crystal  method  remark  result
a-Ge$_{18}$S$_{31}$Sb$_{45}$Se$_6$  r2SCAN+rVV10  a learned potential made the glass; this method failed its lab check; its conductivities tend to be low  Allen-Feldman thermal conductivity (100 K) 0.142 W/(m K); Allen-Feldman thermal conductivity (150 K) 0.151 W/(m K); Allen-Feldman thermal conductivity (200 K) 0.155 W/(m K); Allen-Feldman thermal conductivity (250 K) 0.157 W/(m K); Allen-Feldman thermal conductivity (400 K) 0.160 W/(m K); Allen-Feldman thermal conductivity (500 K) 0.160 W/(m K)
a-Ge$_{49}$Sb$_{12}$Se$_{39}$  r2SCAN+rVV10  a learned potential made the glass; this method failed its lab check; its conductivities tend to be low  Allen-Feldman thermal conductivity (100 K) 0.181 W/(m K); Allen-Feldman thermal conductivity (150 K) 0.194 W/(m K); Allen-Feldman thermal conductivity (200 K) 0.200 W/(m K); Allen-Feldman thermal conductivity (250 K) 0.202 W/(m K); Allen-Feldman thermal conductivity (400 K) 0.205 W/(m K); Allen-Feldman thermal conductivity (500 K) 0.206 W/(m K)
a-B$_{0.51}$H$_{0.28}$N$_{0.21}$ (mass density 2.017 g cm⁻³)  r2SCAN+rVV10  a learned potential made the glass; this method failed its lab check; its conductivities tend to be low  Allen-Feldman thermal conductivity (100 K) 0.367 W/(m K); Allen-Feldman thermal conductivity (150 K) 0.590 W/(m K); Allen-Feldman thermal conductivity (200 K) 0.793 W/(m K); Allen-Feldman thermal conductivity (250 K) 0.967 W/(m K); Allen-Feldman thermal conductivity (400 K) 1.32 W/(m K); Allen-Feldman thermal conductivity (500 K) 1.47 W/(m K)
amorphous Si63Zn25Al12 oxide  r2SCAN+rVV10  a learned potential made the glass; this method failed its lab check; its conductivities tend to be low  Allen-Feldman thermal conductivity (600 K) 0.944 W/(m K)